[harmonic transition-state theory on r2SCAN+rVV10//rev-vdW-DF2] reaction chain-C6* → CCCCC* + C* on Al/Sc-terminated Al3Sc(111), chain-C6: a chain of bare carbon atoms (remark: the same calculation in rev-vdW-DF2 missed its lab check on barriers; an adsorbed atom has sunk below the surface; the surface itself rearranges): log10 of the backward rate constant in s⁻¹ (300 °C, per site at unit coverages) = -3.7
[HSE06 (relaxed in HSE06)] amorphous gallium zinc oxide (5:1 Ga:Zn) with one O replaced by N, at an O site with original Ga–O bond lengths of 1.82, 1.84 and 1.95 Å, E_F at the CBM, referenced to ½N2 and ½O2 (remark: a learned potential made the glass; not checked against measurements, and a related check on crystals missed; one site in one model; may include the glass's own relaxation): formation energy (charge 0) = 4.56 eV, formation energy (charge -1) = 3.34 eV
[HSE06 on r2SCAN geometries] In-Ga-Zn oxide (amorphous, 5:1:3 metal atomic ratio), Zn atom (bonded to 4 O at 1.86 to 2.23 Å), non-defective cell, melt-quench realization 4 (remark: such values missed their lab check; a learned potential made the glass): quadrupole coupling C_Q of ⁶⁷Zn = 38.5 MHz
[LAK + Landauer transport] Zn at the (11-23)[1-100] symmetric tilt grain boundary in hcp Ru, substituting for Ru, 1.21 solute atoms per nm² (remark: the same calculation in r2SCAN missed its lab check on pure metals' clean boundaries; may not be converged): specific resistance added to the clean boundary's = -0.003 fΩ m², specific resistance = 0.654 fΩ m², mean electron reflection probability = 53.3 %, Landauer conductance per area = 0.8162 ×10¹⁵ S/m²
[ωB97M-V//r2SCAN+rVV10] amorphous AlOF, reaction Al* + 3 F* + Ga(NMe2)3(g) → Al vacancy + AlF2(NMe2)(g) + GaF(NMe2)2(g) at a top Al atom (originally bonded to 4 F and 2 O), in a rebuilt form of the surface, 1.39 nm² cell (remark: r2SCAN+rVV10 missed its lab check on which materials etch; one site of one small amorphous model): overall reaction energy per atom removed = 5.56 eV
[harmonic transition-state theory on rev-vdW-DF2] the reaction SiF2I2* → SiFI2* + F* on Si-terminated C49-TiSi2(021) (axes a < c < b) (remark: this method missed its lab check on barriers; the path may rise further; only an estimate, as no saddle converged): log10 of the forward rate constant in s⁻¹ (200 °C) = 6.3, log10 of the forward rate constant in s⁻¹ (300 °C) = 7.3, log10 of the forward rate constant in s⁻¹ (400 °C) = 8.1, log10 of the backward rate constant in s⁻¹ (300 °C, per site at unit coverages) = 1.8, log10 of the reaction probability per collision from the gas (300 °C) = -6.3
[CCSD(T)//ωB97X-D3(BJ)] the gas-phase dissociative electron attachment e⁻ + Si(SiH3)F2 → Si(SiH3)F + F⁻ (remark: not checked against measurements): thermochemical threshold energy at 0 K = 2.04 eV
[r2SCAN] reduced-density amorphous InGaZnO4 (ρ = 5.53 g cm⁻³), O atom (bonded to 1 In and 2 Ga; 3.62 Å from the defect) at interstitial H (charge +1; as a hydroxyl; nearest metals Zn at 2.3 Å, Ga at 2.4 Å, Zn at 2.8 Å, Zn at 2.9 Å and Zn at 3.1 Å) (remark: such values missed their lab check; a learned potential made the glass): quadrupole coupling C_Q of ¹⁷O = 4.76 MHz, field-gradient asymmetry η = 0.54